1. SnGe₄Pb in Imm2, at 3 GPa: HSE computed band gap Eg 0.0 eV
2. Zr₃NiO in Cmcm, -1% biaxial strain in the (001) plane: r²SCAN density of states within about 0.2 eV of the Fermi energy 0.639 states/eV per atom, E(ε) − E(0) 3.226 meV/atom, average in-plane stress (tensile positive) -3.256 GPa
3. MgZnSeS in P1: DFT-LDA V/N 22 A^3/atom
4. MgCo₄Te₂Se₃ in P1: GGA-PBEsol net magnetic moment μ 0.2 Bohr magnetons per atom
5. Nb₄B₂SnTe in P6̄m2, +2.4% uniaxial strain along [11-20], other dimensions held: HSE computed band gap Eg 0.0 eV
6. CsRbBr₂F₂ in I4mm, at 3 GPa: r²SCAN wavenumber of the lowest-lying optical phonon at the Brillouin zone centre (negative if imaginary) 29.90 cm^-1, orientationally averaged electronic relative permittivity εr,∞ 2.901, orientationally averaged refractive index in the long-wavelength limit 1.703, linear birefringence (e-ray index minus o-ray index) 0.408
7. Hf₂V₃Cu in R3̄m, on the lattice of Hf2V3Pt: MS0 density of states within about 0.2 eV of the Fermi energy 1.103 states/eV per atom
8. Hf₂PdIn in P4/mmm: GGA-PBEsol (remark: without LO-TO splitting) highest-frequency Γ mode without LO–TO splitting 155 cm^-1
9. TiAg₂In in F4̄3m, on the lattice of ZrAg2In: rMS-RPBEl density of states within about 0.2 eV of the Fermi energy 0.656 states/eV per atom, average electron speed at the Fermi level 3.042 10⁵ m/s
10. Cu2CdGeS2Se2 in Fmm2, -1.2% biaxial strain in the (001) plane: HSE distance from S to its farthest first-shell neighbor 2.561 Å, (001) out-of-plane strain 1.533 %
11. Mg2ScSn in P4/mmm, +1.2% biaxial strain in the (001) plane: CHGNet 0.3.0 (machine-learned potential) V/N 22 A^3/atom
12. Sr₃GeO₅ in P4̄3m, at 15 GPa: GGA-PBEsol V/N 14 A^3/atom
13. LaZnGe in P6/mmm: GGA-PBEsol bulk resistivity × MFP, basal plane 16.67 10⁻¹⁶ Ω m², product of resistivity and electron mean free path along the c direction 17.64 10⁻¹⁶ Ω m², VRH Poisson's ratio 0.288, polycrystalline longitudinal sound velocity 4.050 km s⁻¹, transverse acoustic velocity vT in polycrystalline form 2.211 km s⁻¹, elastic Debye temperature θD 260.7 K
14. Cu₂Al₂S₃Te in C2, +2.25% biaxial strain in the (100) plane: r²SCAN wavenumber of the lowest-lying optical phonon at the Brillouin zone centre (negative if imaginary) 69.64 cm^-1, orientationally averaged electronic relative permittivity εr,∞ 6.714, orientationally averaged refractive index in the long-wavelength limit 2.591
15. MgAg₂SnS₄ in I4̄2m: GGA-PBEsol mh* (harmonic average over directions) 0.269 mₑ, Voigt–Reuss–Hill shear modulus 15.00 GPa, isotropic Young's modulus in the Voigt–Reuss–Hill (VRH) scheme 41.57 GPa, c11 70.79 GPa, c12 56.15 GPa
16. Zr3S2Se4 in P-3m1, +1% biaxial strain in the (0001) plane: rVV10 E(ε) − E(0) 1.972 meV/atom, average in-plane stress (tensile positive) 1.288 GPa